r2SCAN+U run on MnPtTiO6 [P-31c] finished: electron density-of-states effective mass = 3.4 m_e, conduction band effective density of states Nc at 300 K = 1.6e+20 per cm³, gap to the next-higher conduction band in the same spin channel = 0.00 eV, mh* = 3.1 m_e, density of states effective mass of holes = 10 m_e, effective valence band density of states (300 K) = 8.3e+20 per cm³